{"compound": "amorphous Ga-Zn oxide (Ga:Zn = 1:2)", "system": "O atom (bonded to 2 Ga and 2 Zn; 3.33 Å from the defect) at an O vacancy (charge +2; the missing O was bonded to 2 Ga and 1 Zn; nearest metals Zn at 2.8 Å, Ga at 2.9 Å, Ga at 3.0 Å, Zn at 3.0 Å and Ga at 3.3 Å)", "method": "r²SCAN", "remark": "such values missed their lab check; a learned potential made the glass; includes a lasting rearrangement of the glass", "¹⁷O quadrupolar coupling constant C_Q [MHz]": -3.06, "η_Q": 0.18}
{"compound": "amorphous InGaO_x (In/Ga = 1/1)", "system": "O atom (bonded to 2 In and 1 Ga; 2.90 Å from the defect) at an O vacancy holding one H (charge +1; as H on metal; the missing O was bonded to 2 In and 2 Ga; nearest metals Ga at 2.1 Å, In at 2.2 Å, Ga at 2.4 Å, In at 2.9 Å and In at 3.4 Å)", "method": "HSE06 on r2SCAN geometries", "remark": "such values missed their lab check; a learned potential made the glass; the structure isn't a minimum in HSE06", "¹⁷O quadrupolar coupling constant C_Q [MHz]": 6.07}
{"compound": "amorphous GaZnO_x (Ga/Zn = 2/1)", "system": "O atom (bonded to 3 Ga at 1.80 to 2.00 Å), pristine structure from quench run 5", "method": "HSE06 on r2SCAN geometries", "remark": "such values missed their lab check; a learned potential made the glass", "¹⁷O quadrupolar coupling constant C_Q [MHz]": 5.28}
{"compound": "amorphous In-Ga-Zn oxide (In:Ga:Zn = 1:4:1)", "system": "O atom (bonded to 1 In and 2 Ga; 2.58 Å from the defect) at interstitial H (charge -1; as a hydroxyl; nearest metals In at 2.4 Å, Ga at 2.5 Å, Ga at 2.7 Å, In at 2.8 Å and In at 2.8 Å)", "method": "LAK on r2SCAN geometries", "remark": "such values missed their lab check; a learned potential made the glass; metals trap two of the electrons, and in HSE06 such forms are almost never as stable as charge +1; includes a lasting rearrangement of the glass", "¹⁷O quadrupolar coupling constant C_Q [MHz]": 5.31}
{"compound": "amorphous oxide with a metal composition of In:Ga:Zn = 3:2:1", "system": "O atom (bonded to 3 In and 1 Ga; 3.52 Å from the defect) at an O vacancy (charge 0; the missing O was bonded to 3 In; nearest metals In at 1.9 Å, In at 1.9 Å, In at 2.5 Å, In at 3.0 Å and Ga at 3.4 Å)", "method": "HSE06 on r2SCAN geometries", "remark": "such values missed their lab check; a learned potential made the glass", "¹⁷O quadrupolar coupling constant C_Q [MHz]": -2.45}
{"compound": "amorphous GaZnO_x (Ga/Zn = 1/5)", "system": "O atom (bonded to 1 Ga and 2 Zn; 3.36 Å from the defect) at an O vacancy holding one H (charge -1; as H on metal; the missing O was bonded to 4 Zn; nearest metals Zn at 1.6 Å, Zn at 1.8 Å, Zn at 1.8 Å, Zn at 2.5 Å and Zn at 3.4 Å)", "method": "r²SCAN", "remark": "such values missed their lab check; a learned potential made the glass; metals trap two of the electrons, and in HSE06 such forms are almost never as stable as charge +1", "¹⁷O quadrupolar coupling constant C_Q [MHz]": 4.34, "η_Q": 0.71}
{"compound": "amorphous InZnO_x (In/Zn = 1/1)", "system": "O atom (bonded to 3 In and 1 Zn at 1.93 to 2.31 Å), pristine structure from quench run 5", "method": "HSE06 on r2SCAN geometries", "remark": "such values missed their lab check; a learned potential made the glass", "¹⁷O quadrupolar coupling constant C_Q [MHz]": 2.25}
{"compound": "amorphous InZnO_x (In/Zn = 5/1)", "system": "O atom (bonded to 2 In and 2 Zn; 3.10 Å from the defect) at an O vacancy holding one H (charge +1; as H on metal; the missing O was bonded to 2 In and 1 Zn; nearest metals Zn at 1.9 Å, In at 2.2 Å, In at 2.6 Å, Zn at 2.7 Å and In at 3.3 Å)", "method": "r²SCAN", "remark": "such values missed their lab check; a learned potential made the glass; includes a lasting rearrangement of the glass", "¹⁷O quadrupolar coupling constant C_Q [MHz]": -3.58, "η_Q": 0.63}
{"compound": "amorphous oxide with a metal composition of In:Ga:Zn = 2:1:3", "system": "O atom (bonded to 3 Zn; to 4 Zn without the defect; 3.65 Å from the defect) at an O vacancy (charge +2; the missing O was bonded to 1 In, 1 Ga and 2 Zn; nearest metals Zn at 2.2 Å, Ga at 2.3 Å, Zn at 2.4 Å, In at 2.6 Å and Zn at 3.4 Å)", "method": "HSE06 on r2SCAN geometries", "remark": "such values missed their lab check; a learned potential made the glass", "¹⁷O quadrupolar coupling constant C_Q [MHz]": 2.13}
{"compound": "amorphous In-Ga-Zn oxide (In:Ga:Zn = 2:3:1)", "system": "O atom (bonded to 2 Ga and 1 Zn; 3.48 Å from the defect) at interstitial H (charge +1; as a hydroxyl; nearest metals Ga at 2.5 Å, In at 2.6 Å, Zn at 2.7 Å, In at 2.8 Å and Ga at 2.8 Å)", "method": "HSE06 on r2SCAN geometries", "remark": "such values missed their lab check; a learned potential made the glass", "¹⁷O quadrupolar coupling constant C_Q [MHz]": 5.79}
{"compound": "amorphous oxide with a metal composition of In:Ga:Zn = 1:2:1", "system": "O atom (bonded to 2 In and 1 Zn; to 3 In and 1 Zn without the defect; 2.49 Å from the defect) at an O vacancy (charge +2; the missing O was bonded to 1 In, 2 Ga and 1 Zn; nearest metals In at 2.2 Å, Ga at 2.3 Å, Ga at 2.3 Å, Zn at 2.4 Å and Ga at 3.2 Å)", "method": "r²SCAN", "remark": "such values missed their lab check; a learned potential made the glass; includes a lasting rearrangement of the glass", "¹⁷O quadrupolar coupling constant C_Q [MHz]": 4.22, "η_Q": 0.48}
{"compound": "amorphous InGaO_x (In/Ga = 2/1)", "system": "O atom (bonded to 2 In and 1 Ga; 3.28 Å from the defect) at an O vacancy (charge 0; the missing O was bonded to 1 In and 2 Ga; nearest metals In at 1.5 Å, Ga at 1.9 Å, In at 3.2 Å, Ga at 3.2 Å and Ga at 3.4 Å)", "method": "HSE06 on r2SCAN geometries", "remark": "such values missed their lab check; a learned potential made the glass; includes a lasting rearrangement of the glass", "¹⁷O quadrupolar coupling constant C_Q [MHz]": 5.45}
{"compound": "amorphous In-Zn oxide (In:Zn = 2:1)", "system": "O atom (bonded to 4 In at 2.17 to 2.26 Å), defect-free, quenched sample 4", "method": "HSE06 on r2SCAN geometries", "remark": "such values missed their lab check; a learned potential made the glass; the sign means little, as η is near 1", "¹⁷O quadrupolar coupling constant C_Q [MHz]": -1.68}
{"compound": "amorphous InGaO_x (In/Ga = 3/1)", "system": "O atom (bonded to 4 In at 2.18 to 2.35 Å), pristine structure from quench run 6", "method": "HSE06 on r2SCAN geometries", "remark": "such values missed their lab check; a learned potential made the glass; the sign means little, as η is near 1", "¹⁷O quadrupolar coupling constant C_Q [MHz]": 2.43}
{"compound": "amorphous GaZnO_x (Ga/Zn = 5/1)", "system": "O atom (bonded to 3 Ga; 3.93 Å from the defect) at interstitial H (charge -1; as H on metal; nearest metals Ga at 1.5 Å, Ga at 2.5 Å, Ga at 2.8 Å, Ga at 2.9 Å and Ga at 2.9 Å)", "method": "LAK on r2SCAN geometries", "remark": "such values missed their lab check; a learned potential made the glass; usually not the lowest form at this charge; includes a lasting rearrangement of the glass", "¹⁷O quadrupolar coupling constant C_Q [MHz]": 4.95}
{"compound": "amorphous In-Ga-Zn oxide (In:Ga:Zn = 3:1:1)", "system": "O atom (bonded to 2 In and 2 Zn; to 2 In and 1 Zn without the defect; 2.63 Å from the defect) at an O vacancy holding one H (charge -1; as H on metal; the missing O was bonded to 2 In and 2 Zn; nearest metals Zn at 1.7 Å, In at 2.2 Å, Zn at 2.3 Å, In at 2.6 Å and Zn at 3.7 Å)", "method": "LAK on r2SCAN geometries", "remark": "such values missed their lab check; a learned potential made the glass; it may ionize in a larger cell; metals trap two of the electrons, and in HSE06 such forms are almost never as stable as charge +1", "¹⁷O quadrupolar coupling constant C_Q [MHz]": 2.54}
{"compound": "amorphous InGaO_x (In/Ga = 1/2)", "system": "O atom (bonded to 2 In and 1 Ga; 2.77 Å from the defect) at an O vacancy holding one H (charge -1; as H on metal; the missing O was bonded to 2 In and 1 Ga; nearest metals Ga at 1.6 Å, In at 2.4 Å, In at 2.5 Å, Ga at 3.2 Å and Ga at 3.4 Å)", "method": "LAK on r2SCAN geometries", "remark": "such values missed their lab check; a learned potential made the glass; metals trap two of the electrons, and in HSE06 such forms are almost never as stable as charge +1; includes a lasting rearrangement of the glass", "¹⁷O quadrupolar coupling constant C_Q [MHz]": 4.77}
{"compound": "amorphous oxide with a metal composition of In:Ga:Zn = 5:1:6", "system": "O atom (bonded to 1 In and 3 Zn; 2.94 Å from the defect) at an O vacancy holding one H (charge +1; as H on metal; the missing O was bonded to 2 In and 2 Zn; nearest metals In at 1.8 Å, In at 2.1 Å, Zn at 2.4 Å, Zn at 2.7 Å and Zn at 2.9 Å)", "method": "HSE06 on r2SCAN geometries", "remark": "such values missed their lab check; a learned potential made the glass; includes a lasting rearrangement of the glass", "¹⁷O quadrupolar coupling constant C_Q [MHz]": -1.99}
{"compound": "amorphous oxide with a metal composition of In:Ga:Zn = 1:1:4", "system": "O atom (bonded to 4 Zn; 2.99 Å from the defect) at interstitial H (charge -1; as a hydroxyl; nearest metals Zn at 2.3 Å, Zn at 2.5 Å, Zn at 2.5 Å, Zn at 2.6 Å and Zn at 2.9 Å)", "method": "HSE06 on r2SCAN geometries", "remark": "such values missed their lab check; a learned potential made the glass; metals trap two of the electrons, and in HSE06 such forms are almost never as stable as charge +1; includes a lasting rearrangement of the glass", "¹⁷O quadrupolar coupling constant C_Q [MHz]": -1.27}
{"compound": "amorphous InZnO_x (In/Zn = 1/3)", "system": "O atom (bonded to 1 In and 3 Zn; to 2 In and 2 Zn without the defect; 2.64 Å from the defect) at an O vacancy (charge 0; the missing O was bonded to 4 Zn; nearest metals Zn at 1.2 Å, Zn at 1.5 Å, Zn at 2.6 Å, Zn at 3.0 Å and Zn at 3.0 Å)", "method": "LAK on r2SCAN geometries", "remark": "such values missed their lab check; a learned potential made the glass; it may ionize in a larger cell; includes a lasting rearrangement of the glass", "¹⁷O quadrupolar coupling constant C_Q [MHz]": -2.12}
{"compound": "amorphous oxide with a metal composition of In:Ga:Zn = 2:1:2", "system": "O atom (bonded to 2 In and 2 Zn; 3.03 Å from the defect) at an O vacancy with one H 3.2 Å away (charge -1; as H on metal; the missing O was bonded to 1 In, 1 Ga and 2 Zn; the metals nearest to the vacant site are Ga at 1.5 Å, In at 1.9 Å, Zn at 2.2 Å, In at 3.0 Å and In at 3.6 Å)", "method": "HSE06 on r2SCAN geometries", "remark": "such values missed their lab check; a learned potential made the glass; metals trap two of the electrons, and in HSE06 such forms are almost never as stable as charge +1", "¹⁷O quadrupolar coupling constant C_Q [MHz]": -2.60}
{"compound": "amorphous In2O3", "system": "O atom (bonded to 3 In; 2.67 Å from the defect) at an O vacancy (charge 0; the missing O was bonded to 4 In; nearest metals In at 1.7 Å, In at 2.2 Å, In at 2.3 Å, In at 2.6 Å and In at 3.8 Å)", "method": "LAK on r2SCAN geometries", "remark": "such values missed their lab check; a learned potential made the glass; it may ionize in a larger cell; includes a lasting rearrangement of the glass", "¹⁷O quadrupolar coupling constant C_Q [MHz]": -2.70}
{"compound": "amorphous InZnO_x (In/Zn = 1/5)", "system": "O atom (bonded to 1 In and 3 Zn; 3.15 Å from the defect) at interstitial H (charge -1; as a hydroxyl; nearest metals Zn at 2.3 Å, Zn at 2.5 Å, Zn at 2.5 Å, Zn at 2.5 Å and In at 2.8 Å)", "method": "HSE06 on r2SCAN geometries", "remark": "such values missed their lab check; a learned potential made the glass; it may ionize in a larger cell; metals trap two of the electrons, and in HSE06 such forms are almost never as stable as charge +1; includes a lasting rearrangement of the glass", "¹⁷O quadrupolar coupling constant C_Q [MHz]": 1.36}
{"compound": "amorphous InZnO_x (In/Zn = 1/2)", "system": "O atom (bonded to 2 In and 2 Zn; 3.77 Å from the defect) at interstitial H (charge +1; as a hydroxyl; nearest metals Zn at 2.4 Å, Zn at 2.5 Å, Zn at 2.6 Å, In at 2.7 Å and Zn at 3.0 Å)", "method": "HSE06 on r2SCAN geometries", "remark": "such values missed their lab check; a learned potential made the glass", "¹⁷O quadrupolar coupling constant C_Q [MHz]": -2.42}
{"compound": "amorphous InGaZnO4 of low density (5.24 g/cm³)", "system": "O atom (bonded to 1 In, 1 Ga and 1 Zn; 3.02 Å from the defect) at an O vacancy with one H 2.8 Å away (charge -1; as H on metal; the missing O was bonded to 2 Ga and 2 Zn; the metals nearest to the vacant site are Ga at 1.5 Å, Ga at 1.6 Å, Zn at 2.5 Å, Zn at 2.8 Å and Ga at 3.6 Å)", "method": "LAK on r2SCAN geometries", "remark": "such values missed their lab check; a learned potential made the glass; metals trap two of the electrons, and in HSE06 such forms are almost never as stable as charge +1; the sign means little, as η is near 1", "¹⁷O quadrupolar coupling constant C_Q [MHz]": -3.98}
{"compound": "amorphous In-Ga-Zn oxide (In:Ga:Zn = 2:1:1)", "system": "O atom (bonded to 2 In and 2 Zn; 3.47 Å from the defect) at an O vacancy holding two H (charge 0; as two H on metals; the missing O was bonded to 3 In; nearest metals In at 1.9 Å, In at 2.1 Å, In at 2.3 Å, In at 3.1 Å and Ga at 3.4 Å)", "method": "HSE06 on r2SCAN geometries", "remark": "such values missed their lab check; a learned potential made the glass", "¹⁷O quadrupolar coupling constant C_Q [MHz]": -1.16}
{"compound": "amorphous oxide with a metal composition of In:Ga:Zn = 1:3:2", "system": "O atom (bonded to 1 Ga and 3 Zn; to 2 Ga and 1 Zn without the defect; 3.41 Å from the defect) at interstitial H (charge +1; as a hydroxyl; nearest metals Ga at 2.3 Å, Zn at 2.4 Å, Zn at 2.4 Å, Ga at 2.7 Å and Zn at 2.7 Å)", "method": "r²SCAN", "remark": "such values missed their lab check; a learned potential made the glass; the sign means little, as η is near 1", "¹⁷O quadrupolar coupling constant C_Q [MHz]": 2.11, "η_Q": 0.95}
{"compound": "amorphous oxide with a metal composition of In:Ga:Zn = 10:1:1", "system": "O atom (bonded to 3 In and 1 Ga; 2.98 Å from the defect) at interstitial H (charge +1; as a hydroxyl; nearest metals Zn at 2.5 Å, In at 2.7 Å, In at 2.8 Å, In at 2.8 Å and In at 3.4 Å)", "method": "HSE06 on r2SCAN geometries", "remark": "such values missed their lab check; a learned potential made the glass", "¹⁷O quadrupolar coupling constant C_Q [MHz]": -2.60}
{"compound": "amorphous Ga-Zn oxide (Ga:Zn = 1:1)", "system": "O atom (bonded to 1 Ga and 2 Zn at 1.80 to 1.94 Å) (the higher in coupling of 2 such), defect-free, quenched sample 7", "method": "r²SCAN", "remark": "such values missed their lab check; a learned potential made the glass", "¹⁷O quadrupolar coupling constant C_Q [MHz]": 4.48, "η_Q": 0.36}
{"compound": "non-crystalline Ga₂O₃", "system": "O atom (bonded to 3 Ga; 2.75 Å from the defect) at an O vacancy (charge +2; the missing O was bonded to 3 Ga; nearest metals Ga at 1.8 Å, Ga at 2.5 Å, Ga at 2.5 Å, Ga at 2.5 Å and Ga at 3.1 Å)", "method": "LAK on r2SCAN geometries", "remark": "such values missed their lab check; a learned potential made the glass; includes a lasting rearrangement of the glass", "¹⁷O quadrupolar coupling constant C_Q [MHz]": 5.60}
{"compound": "amorphous oxide with a metal composition of In:Ga:Zn = 5:1:3", "system": "O atom (bonded to 2 In and 2 Zn; 3.61 Å from the defect) at interstitial H (charge -1; as a hydroxyl; nearest metals Zn at 2.3 Å, Zn at 2.4 Å, In at 2.5 Å, Zn at 2.7 Å and Ga at 2.8 Å)", "method": "LAK on r2SCAN geometries", "remark": "such values missed their lab check; a learned potential made the glass; the structure isn't a minimum in HSE06; it may ionize in a larger cell; metals trap two of the electrons, and in HSE06 such forms are almost never as stable as charge +1; includes a lasting rearrangement of the glass; the sign means little, as η is near 1", "¹⁷O quadrupolar coupling constant C_Q [MHz]": -2.68}